Simulation summary

Q: What does transition-state theory on r²SCAN+rVV10 give for the reaction Ru(EtCp)(NC4H4) → Ru(EtCp)* + NC4H4* (Ru(EtCp)(NC4H4) = (ethylcyclopentadienyl)(pyrrolyl)ruthenium) at a full inhibitor layer of butanethiol (bound by BuSH → C4H9S* + ½ H2; 5.7 per nm²), less one molecule per cell, on bare Ru(0001) (1.57 nm² cell, gas at 10 Pa) (remark: not checked against measurements; an unconfirmed saddle; the inhibitors move aside, over an unknown barrier; the top may be a constrained point on the way into the layer; with estimated vibrations)?
A: The log10 of the net rate per site in s⁻¹, ignoring competing reactions (150 °C) is -25.7, the log10 of the net rate per site in s⁻¹, ignoring competing reactions (250 °C) is -21.0 and the log10 of the net rate per site in s⁻¹, ignoring competing reactions (350 °C) is -17.9.

Task: estimate the transition-state theory on rev-vdW-DF2//r²SCAN+rVV10 result for the reaction BCl3 → BCl2* + Cl* on bare Ge(100), with buckled dimers (p(2×2)) (1.28 nm² cell, gas at 10 Pa) (remark: this method missed its lab check on sticking probabilities; a by-product's leaving isn't counted; a lower path may exist; no saddle was found; the adsorbed molecule has a nearly broken bond; the product can fall back, so it assumes a further step that takes 1 s).
Answer: log10 of the net rate per site in s⁻¹, ignoring competing reactions (150 °C) -0.3, log10 of the net rate per site in s⁻¹, ignoring competing reactions (250 °C) -2.5, log10 of the net rate per site in s⁻¹, ignoring competing reactions (350 °C) -3.9 and log10 of the net rate per site in s⁻¹, ignoring competing reactions (450 °C) -5.0

Task: estimate the transition-state theory on rev-vdW-DF2//r²SCAN+rVV10 result for the reaction [C3H6Cl2Si]H* + RuO4 → [C3H6Cl2Si]ORuO2(OH)* at a full inhibitor layer of trichloro(propyl)silane (bound by Si(nPr)Cl3 + H* → SiC3H7Cl2* + HCl; 2.6 per nm²), less one molecule per cell, on amorphous Si3N4 with surface densities of 4.3 NH2 and 4.3 NH per nm² (1.16 nm² supercell, gas pressure 10 Pa) (remark: not checked against measurements; from a constrained structure, not a true saddle; its edge-sharing tetrahedra may be unusually reactive; one patch of a glass that a learned potential made; the product can fall back, so it assumes a further step that takes 1 s; the slab has a lower form; with estimated vibrations).
Answer: log10 of the net rate per site in s⁻¹, ignoring competing reactions (150 °C) -8.1, log10 of the net rate per site in s⁻¹, ignoring competing reactions (250 °C) -6.9 and log10 of the net rate per site in s⁻¹, ignoring competing reactions (350 °C) -7.7

Task: estimate the transition-state theory on optB88-vdW//r²SCAN+rVV10 result for the reaction Mo(MeCp)(CO)2(NO) → Mo(MeCp)(CO)(NO)* + CO (Mo(MeCp)(CO)2(NO) = dicarbonyl(methylcyclopentadienyl)(nitrosyl)molybdenum) on amorphous TiO2 with 4.1×10¹⁴ OH/cm² (1.46 nm² supercell, gas pressure 10 Pa) (remark: r2SCAN+rVV10 missed its lab check on sticking probabilities; one patch of a glass that a learned potential made; with estimated vibrations).
Answer: log10 of the net rate per site in s⁻¹, ignoring competing reactions (150 °C) -6.8, log10 of the net rate per site in s⁻¹, ignoring competing reactions (250 °C) -5.9, log10 of the net rate per site in s⁻¹, ignoring competing reactions (350 °C) -5.3 and log10 of the net rate per site in s⁻¹, ignoring competing reactions (450 °C) -4.8

Task: estimate the transition-state theory on rev-vdW-DF2//r²SCAN+rVV10 result for the reaction WCl5 → WCl4* + Cl* at a full inhibitor layer of (dimethylamino)trimethylsilane (bound by SiMe3(NMe2) → SiC5H14N* + ½ H2; 2.0 per nm²), less one molecule per cell, on bare tungsten(110) (1.48 nm² supercell, gas pressure 10 Pa) (remark: not checked against measurements; from a constrained structure, not a true saddle; other bonds change too; the product can fall back, so it assumes a further step that takes 1 s; with estimated vibrations).
Answer: log10 of the net rate per site in s⁻¹, ignoring competing reactions (250 °C) 4.0, log10 of the net rate per site in s⁻¹, ignoring competing reactions (400 °C) 3.5 and log10 of the net rate per site in s⁻¹, ignoring competing reactions (550 °C) 3.0

Task: estimate the transition-state theory on r²SCAN+rVV10 result for the reaction O-H* + MoOF4 → O-MoF4(OH)* on SiOCH, modeled as methylated amorphous SiO2 with 2.8 Si-CH3 and 1.4 OH per nm² (1.45 nm² supercell, gas pressure 10 Pa) (remark: this method missed its lab check on sticking probabilities; a higher saddle may lie on the way; an unconfirmed saddle; one patch of a glass that a learned potential made; the product can fall back, so it assumes a further step that takes 1 s; the slab may have a lower form; with estimated vibrations).
Answer: log10 of the net rate per site in s⁻¹, ignoring competing reactions (150 °C) -9.1, log10 of the net rate per site in s⁻¹, ignoring competing reactions (250 °C) -10.0, log10 of the net rate per site in s⁻¹, ignoring competing reactions (350 °C) -10.6 and log10 of the net rate per site in s⁻¹, ignoring competing reactions (450 °C) -11.0

Q: What does transition-state theory on optB88-vdW//r²SCAN+rVV10 give for the reaction MoCl5 → MoCl4* + Cl* on amorphous HfO2 with 6.7×10¹⁴ OH/cm² (1.19 nm² supercell, gas pressure 10 Pa) (remark: r2SCAN+rVV10 missed its lab check on sticking probabilities; includes a rearrangement of the surface; one patch of a glass that a learned potential made; other bonds change too)?
A: The log10 of the net rate per site in s⁻¹, ignoring competing reactions (150 °C) is 4.2, the log10 of the net rate per site in s⁻¹, ignoring competing reactions (250 °C) is 4.1, the log10 of the net rate per site in s⁻¹, ignoring competing reactions (350 °C) is 4.1 and the log10 of the net rate per site in s⁻¹, ignoring competing reactions (450 °C) is 3.9.

Q: What does transition-state theory on r²SCAN+rVV10 give for the reaction O-H* + MoO2Cl2 → O-MoO2Cl* + HCl at a full inhibitor layer of hexanethiol (bound by HexSH + OH* → C6H13S* + H2O; 4.5 per nm²), less one molecule per cell, on amorphous Al2O3 with 7.2×10¹⁴ OH/cm² (1.11 nm² supercell, gas pressure 10 Pa) (remark: not checked against measurements; from a constrained structure, not a true saddle; one patch of a glass that a learned potential made; the separated products may be too high; the slab has a lower form; with estimated vibrations)?
A: The log10 of the net rate per site in s⁻¹, ignoring competing reactions (250 °C) is -4.8, the log10 of the net rate per site in s⁻¹, ignoring competing reactions (400 °C) is -3.8 and the log10 of the net rate per site in s⁻¹, ignoring competing reactions (550 °C) is -3.1.

Q: What does transition-state theory on r²SCAN+rVV10 give for the reaction thiophene → C4H4S* (with its ring open) on bare molybdenum(110) (1.12 nm² supercell, gas pressure 10 Pa) (remark: this method missed its lab check on sticking probabilities; the saddle may be that of another motion)?
A: The log10 of the net rate per site in s⁻¹, ignoring competing reactions (150 °C) is 4.4, the log10 of the net rate per site in s⁻¹, ignoring competing reactions (250 °C) is 4.4, the log10 of the net rate per site in s⁻¹, ignoring competing reactions (350 °C) is 4.4 and the log10 of the net rate per site in s⁻¹, ignoring competing reactions (450 °C) is 4.3.

Q: What does transition-state theory on rev-vdW-DF2//r²SCAN+rVV10 give for the reaction EtOH → C2H5O* + H* (by C-H scission, on the surface's metal atoms; EtOH = ethanol) on bare TiN(100) (1.16 nm² cell, gas at 10 Pa) (remark: this method missed its lab check on sticking probabilities; assumes that the H is carried off; with estimated vibrations)?
A: The log10 of the net rate per site in s⁻¹, ignoring competing reactions (150 °C) is -11.0, the log10 of the net rate per site in s⁻¹, ignoring competing reactions (250 °C) is -8.8, the log10 of the net rate per site in s⁻¹, ignoring competing reactions (350 °C) is -7.4 and the log10 of the net rate per site in s⁻¹, ignoring competing reactions (450 °C) is -6.3.

Task: estimate the transition-state theory on rev-vdW-DF2//r²SCAN+rVV10 result for the reaction [CH3S]* + Ru(tmm)(CO)3 → [CH3S]Ru(tmm)(CO)2* + CO (Ru(tmm)(CO)3 = tricarbonyl(trimethylenemethane)ruthenium) at a full inhibitor layer of methanethiol (bound by MeSH → CH3S* + ½ H2; 6.1 per nm²), less one molecule per cell, on bare copper(111) (1.48 nm² supercell, gas pressure 10 Pa) (remark: not checked against measurements; an unconfirmed saddle; the separated products may be too high; with estimated vibrations).
Answer: log10 of the net rate per site in s⁻¹, ignoring competing reactions (150 °C) -13.8, log10 of the net rate per site in s⁻¹, ignoring competing reactions (250 °C) -11.3 and log10 of the net rate per site in s⁻¹, ignoring competing reactions (350 °C) -9.5

Task: estimate the transition-state theory on rev-vdW-DF2//r²SCAN+rVV10 result for the reaction Mo(NMe2)4 → Mo(NMe2)3* + NMe2* (with further changes of bonds; Mo(NMe2)4 = tetrakis(dimethylamido)molybdenum) on hydroxylated monoclinic ZrO2(-111) with 4.5 bridging OH nm⁻² (1.33 nm² supercell, gas pressure 10 Pa) (remark: this method missed its lab check on sticking probabilities; a lower path may exist; includes a rearrangement of the surface; its electronic state is in doubt; other bonds change too; with estimated vibrations).
Answer: log10 of the net rate per site in s⁻¹, ignoring competing reactions (150 °C) -8.3, log10 of the net rate per site in s⁻¹, ignoring competing reactions (250 °C) -7.9, log10 of the net rate per site in s⁻¹, ignoring competing reactions (350 °C) -7.6 and log10 of the net rate per site in s⁻¹, ignoring competing reactions (450 °C) -7.3

Task: estimate the transition-state theory on r²SCAN+rVV10 result for the reaction C3H9OSi* + H2 → C3H10OSi + H* at a full inhibitor layer of (dimethylamino)trimethylsilane (bound by SiMe3(NMe2) + H* → SiC3H9* + C2H7N; 2.8 per nm²) on Cu2O(100) with 5.6 bridging OH per nm² (a model of copper's native oxide) (1.43 nm² cell, gas at 10 Pa) (remark: this method missed its lab check on layers' densities and losses; a higher saddle may lie on the way).
Answer: log10 of the net rate per site in s⁻¹, ignoring competing reactions (150 °C) -8.0, log10 of the net rate per site in s⁻¹, ignoring competing reactions (250 °C) -5.9, log10 of the net rate per site in s⁻¹, ignoring competing reactions (350 °C) -4.5 and log10 of the net rate per site in s⁻¹, ignoring competing reactions (450 °C) -3.4

Q: What does transition-state theory on rev-vdW-DF2//r²SCAN+rVV10 give for the reaction [C2H3O2]H* + Ru(EtCp)2 → [C2H3O2]Ru(EtCp)* + EtCpH (Ru(EtCp)2 = bis(ethylcyclopentadienyl)ruthenium) at a full inhibitor layer of acetic acid (bound by AcOH + OH* → C2H3O2* + H2O; 3.9 per nm²), less one molecule per cell, on amorphous Ta2O5 with 4.7 OH per nm² (1.27 nm² cell, gas at 10 Pa) (remark: not checked against measurements; from a constrained structure, not a true saddle; one patch of a glass that a learned potential made; the slab has a lower form; with estimated vibrations)?
A: The log10 of the net rate per site in s⁻¹, ignoring competing reactions (150 °C) is -14.7, the log10 of the net rate per site in s⁻¹, ignoring competing reactions (250 °C) is -12.2 and the log10 of the net rate per site in s⁻¹, ignoring competing reactions (350 °C) is -10.6.